trigonal Ni₂Al₃ (P-3m1, no. 164), Sb_Al, lowest-energy inequivalent site, rich limits bounded by the elemental phases or spontaneous vacancy formation, competing compounds not considered; RPBE on r²SCAN geometries (remark: not checked against measurements); solution energy of Sb under Ni-rich conditions, relative to bulk Sb: -0.11 eV; solution energy of Sb under Al-rich conditions, relative to bulk Sb: 0.88 eV
monoclinic HfO₂, N_O–Zr_Hf pair, charge 0, spin 1/2, on the O site with 3 Hf at a mean 2.08 Å, about C1 symmetry, nucleus: Zr with 6 O at 2.04 to 2.25 Å and 1 N at 2.19 Å, part of the defect, 2.19 Å from the atom with the most spin; PBEsol on HSE06 geometries (remark: this charge is never the stable one); ⁹¹Zr nuclear quadrupole coupling constant (NQCC): -29.8 MHz; spin-up minus spin-down electron count in the atom's Voronoi cell: -0.006 electrons
tetragonal RuO₂ (P4₂/mnm, no. 136), V_Ru–P complex, P coordinated by 6 O, vacancy formation energy included, P referenced to P2 gas and removed Ru to elemental Ru; r²SCAN+rVV10 on rescaled r²SCAN geometries (remark: not checked against measurements; run without spin, though r2SCAN would give the crystal moments); solution energy E_sol excluding zero-point energy: -3.10 eV; heat of solution with the ZPE correction calculated in r2SCAN: -3.04 eV
SiO₂(10-10) (α-quartz) hydroxylated with 7.6 vicinal silanols per nm², O atom (bonded to O and Si of the surface) of adsorbed atomic O, adsorption density 0.76 nm⁻²; r²SCAN ΔSCF on r²SCAN+rVV10 geometries (remark: not checked against measurements; at best metastable, as a reacted form is lower; a bond of the surface opens; less sure, as electrons probably drifted into a level that the hole pulls down); shift in O 1s core ionisation energy relative to oxygen attached to 2 H in H₂O gas: -0.71 eV; core-hole screening part of the O 1s CLS relative to O coordinated to 2 H in an isolated H₂O molecule: -2.95 eV
elementary step Ir(acac)3* → Ir(CH₃C(O)CC(CH₃)O)(acac)2* + H* on Ir(211) with 4.4 Al nm⁻² preadsorbed, 1.82 nm² cell, acac: acetylacetonate; RPBE//rev-vdW-DF2; transition-state energy referenced to the vapour-phase reactant: 1.00 eV
gaseous SiEt, name: ethylsilicon; G0W0@ωB97X-D3(BJ)//ωB97X-D3(BJ) (remark: not checked against measurements); negative of the energy of occupied level 7 relative to vacuum, counted from the highest, degenerate levels grouped: 14.1 eV; negative of the energy of occupied level 8 relative to vacuum, counted from the highest, degenerate levels grouped: 15.5 eV; negative of the energy of occupied level 9 relative to vacuum, counted from the highest, degenerate levels grouped: 15.7 eV; negative of the energy of occupied level 10 relative to vacuum, counted from the highest, degenerate levels grouped: 20.7 eV; negative of the energy of occupied level 11 relative to vacuum, counted from the highest, degenerate levels grouped: 24.3 eV
amorphous In-Ga-Zn-O (In:Ga:Zn = 4:1:1), O atom (bonded to 2 In and 1 Ga; 3.68 Å from the defect) at an O vacancy holding one H (charge -1; as H on metal; the missing O was bonded to 4 In; nearest metals In at 1.9 Å, In at 1.9 Å, In at 2.2 Å, In at 2.7 Å and In at 3.9 Å); HSE06 on r²SCAN geometries (remark: such values missed their lab check; a learned potential made the glass; it may ionize in a larger cell; metals trap two of the electrons, and in HSE06 such forms are almost never as stable as charge +1); oxygen-17 quadrupolar coupling C_Q: 6.11 MHz
sapphire (Al₂O₃), Hf_Al–Hᵢ pair, charge -1, spin 1/2, about C1 symmetry, nucleus: Al with 6 O at 1.84 to 2.00 Å, 3.45 Å from the atom with the most spin; DD-PBE0 on HSE06 geometries; e²qQ/h of ²⁷Al: -5.46 MHz; spin-up minus spin-down electron count in the atom's Voronoi cell: 0.003 electrons
H2 adsorbed on Mo(110) precovered with 1.7 PhMe per nm², slab area 1.75 × 10⁻¹⁴ cm² per cell; optB88-vdW//rev-vdW-DF2 (remark: the search may have missed a lower arrangement of the layer; a rough estimate, and no saddle); penetration barrier through the adlayer, relative to the gas-phase molecule: 0.33 eV
the reaction Ta(CH3)3Cl2* → Ta(CH2)(CH3)2Cl2* + H* on Al-terminated Al3Ta(110) precovered with 17.2 Al per nm², 1.4 nm² cell; optB88-vdW//rev-vdW-DF2 (remark: the same calculation in rev-vdW-DF2 missed its lab check on clean surfaces' barriers; the barrier may be too high, as the path starts above the reactants' lowest state; a lower path, on which other bonds change too, may exist; it binds differently on the clean surface); change in transition-state energy from the clean surface, with both energies relative to the gas: 0.83 eV
pristine Ru(0001), band of the antisymmetric deformation of CH3 bonded to N (mixed with the umbrella of CH3 bonded to N; the higher in wavenumber of 2 such; 15 modes per cell) at the reacting site after the step Ti(NMe2)4 → Ti(NMe2)3* + NMe2*, computational cell 1.0 nm² in area; rev-vdW-DF2 (remark: not checked against measurements; the product may have lower forms); IR intensity per cell from the dynamic dipole normal to the surface: 9.2 km/mol
amorphous In-Zn oxide (In:Zn = 1:5), Zn atom (bonded to 4 O; 3.37 Å from the defect) at interstitial H (charge -1; as a hydroxyl; nearest metals Zn at 2.4 Å, Zn at 2.4 Å, Zn at 2.4 Å, Zn at 2.6 Å and Zn at 2.7 Å); DFT-r2SCAN (remark: not checked against measurements; a learned potential made the glass; metals trap two of the electrons, and in HSE06 such forms are almost never as stable as charge +1; includes a lasting rearrangement of the glass; without the cell's charged background, about 0.2 eV higher per unit of positive charge; with the core hole its sign may differ); initial-state Zn 1s core-level binding energy shift relative to the Zn average in the defect-free film: 0.02 eV; change in the atom's initial-state Zn 1s binding energy on introducing the defect: 0.11 eV
the reaction Rh(acac)(cod)* → Rh(acac)* + cod* on Rh(111) precovered with 10.2 H per nm², 1.57 nm² cell, acac: acetylacetonate, cod: 1,5-cyclooctadiene; RPBE//rev-vdW-DF2 (remark: only an estimate, as no saddle converged; the reactant is unbound in this method, so this means little); activation barrier relative to the adsorbed reactant: 1.39 eV
the third transition state in the aqueous cleavage of the Si-H bond of SiH(NH2)2-H (a cluster model of hydrogen-rich nitride or polysilazane) by OH⁻, 3 further explicit waters, etchant at 1 mol/L, associative path; at this point: H transfer; ωB97M-V/SMD//B3LYP-D4; central Si atomic charge (IAO): 1.54 e; IAO charge on the leaving H: -0.43 e
cubic VC (Fm-3m, no. 225), stretched along [111], otherwise unconstrained; DFT-r2SCAN (remark: run without spin, though a magnetic state lies lower at the highest stress; past the first instability in r2SCAN); bond distance r_V–C (bond with the largest elongation, ε_tensile = 25%): 2.195 Å; bond distance r_V–C (bond with the largest elongation, ε_tensile = 27.5%): 2.209 Å; bond distance r_V–C (bond with the largest elongation, ε_tensile = 30%): 2.224 Å; bond distance r_V–C (bond with the largest elongation, ε_tensile = 32.5%): 2.237 Å; bond distance r_V–C (bond with the largest elongation, ε_tensile = 35%): 2.250 Å; bond distance r_V–C (bond with the largest elongation, ε_tensile = 37.5%): 2.262 Å
the aqueous conversion of [RuO3(C2H5NO2)(H2O)] (trigonal bipyramidal, triplet, ligand bound by 1 amine N, protonated at carboxyl O) to [RuO2(C2H4NO2)(OH)(H2O)] (octahedral, singlet, ligand bound by 1 amine N and 1 carboxyl O), balanced by liquid water; ligand, in any protonation state: glycinate; PBE0-D3(BJ)/SMD//B3LYP-D4 with no outer waters (remark: not checked against measurements); ΔG° at 25 °C: 21.6 kJ mol⁻¹